DFT results

initially bare amorphous HfO2, then modified (added HF: 0.8 per nm²), recoil ejection of HfF from the surface, kick along the outward normal to the group HfF as a whole, which has 5 Hf-O bonds to the surface and whose Hf lies 2.00 Å below the highest atom, 1.19 nm² cell at 0 K, one trajectory after a recoil of 27.29 eV, the departing fragment being the kicked atoms with any ligands that hung on them, less any that have broken away / r²SCAN molecular dynamics (remark: a learned potential made the glass) / sphere-projected magnetic moment of the leaving fragment at 91.3 fs: 0.00 μB / sphere-projected magnetic moment of the leaving fragment at 110.8 fs: 0.00 μB / sphere-projected magnetic moment of the leaving fragment at 128.8 fs: 0.00 μB / sphere-projected magnetic moment of the leaving fragment at 149.8 fs: 0.00 μB / sphere-projected magnetic moment of the leaving fragment at 170.8 fs: 0.00 μB / sphere-projected magnetic moment of the leaving fragment at 194.8 fs: 0.00 μB
(111) surface of copper, initially bare, with 1.5 hydrogen atoms added per square nanometer, recoil ejection of Cu from the surface, kick along the outward normal to the Cu atom, which has 9 Cu-Cu and 1 Cu-H bonds to the surface and lies 0.96 Å below the highest atom, 0.66 nm² cell at 0 K, one trajectory after a recoil of 4.851 eV, the departing fragment being the kicked atoms with any ligands that hung on them, less any that have broken away / r²SCAN molecular dynamics / sphere-projected magnetic moment of the leaving fragment at 13.99 fs: 0.00 μB / sphere-projected magnetic moment of the leaving fragment at 27.19 fs: 0.00 μB / sphere-projected magnetic moment of the leaving fragment at 42.59 fs: 0.00 μB / sphere-projected magnetic moment of the leaving fragment at 60.19 fs: 0.00 μB / sphere-projected magnetic moment of the leaving fragment at 82.19 fs: 0.00 μB / sphere-projected magnetic moment of the leaving fragment at 108.59 fs: 0.00 μB